Computed values

Formula & Symmetry & Functional & Remark & Mixing enthalpy with respect to P4/mmm WCo3Al2 and P4/mmm WCo3Cu2 [meV per atom] \\
\hline
W2Co6AlCu3 & I4mm & DFT-r2SCAN & doubtful: the cells may be in different spin or electronic states, so their differences needn't come from the stated change & 17.43 \\